Simulation summary

crystal	symmetry	case	method	remark	result
amorphous Al₂O₃ with 7.2 OH per 100 Å² of surface	-	reaction CHO2* + H* → H2 + CO2* at a full inhibitor layer of HCOOH (bound by HCOOH + OH* → CHO2* + H2O; 4.5 per nm²), lateral cell area: 1.11 nm²	ωB97M-V//r2SCAN+rVV10	r2SCAN+rVV10 missed its lab check on layers' densities and losses; one patch of a glass that a learned potential made; the slab has a lower form	largest barrier from a minimum on the path itself 2.39 eV
indium gallium zinc oxide	P2/m, #10	Fᵢ center, Ga and Zn ordered in rows, charge 0, spin 1/2, about Cs symmetry, nucleus: Ga with 5 O at 1.94 to 2.11 Å and 1 F at 2.03 Å, 4.26 Å from the atom with the most spin	DD-PBE0 on HSE06 geometries	-	quadrupole coupling eQVzz/h of ⁶⁹Ga 6.19 MHz; net spin on the atom (in its Voronoi cell) 0.000 electrons
gaseous ZrCl3Br	-	name: bromotrichlorozirconium	ωB97M-V//ωB97X-D3(BJ)	-	Zr 4d share of the extra electron's orbital in the relaxed anion 70 %; Cl 3p share of the extra electron's orbital in the relaxed anion 11 %; Zr 5s share of the extra electron's orbital in the relaxed anion 6 %; Br 4p share of the extra electron's orbital in the relaxed anion 4 %; share of the extra electron's orbital in the relaxed anion that lies outside the free atoms' occupied shells 8 %; root-mean-square radius of the extra electron's orbital in the relaxed anion 1.6 Å
diamond cubic elemental silicon	-	Ca_Si center, charge state +1, 1 unpaired electron, off-center Ca, free-carrier scattering neglected	r2SCAN + T-matrix and Boltzmann transport	this method missed its lab check on dopants that give free carriers; leaves out scattering by the defect's spin or reorientation; rough, as its spin state depends on the k-points; rough, as an atom is too loosely held to be harmonic; its structure depends on the supercell's size	lattice thermal conductivity at 300 K (1e17 defects/cm³) 163 W/(m K); lattice thermal conductivity at 300 K (1e18 defects/cm³) 153 W/(m K); lattice thermal conductivity at 300 K (1e19 defects/cm³) 112 W/(m K); lattice thermal conductivity at 300 K (1e20 defects/cm³) 44.4 W/(m K)